hybrid DFT (HSE06) run on Sc3NiZn2 [Cmmm], (0 1 0) surface, film thickness 13.7 Å finished: work function = 3.93 eV
DFT (r2SCAN) run on SrPtGe [P2_13], (0 0 1) surface, film thickness 6.6 Å finished: work function = 3.33 eV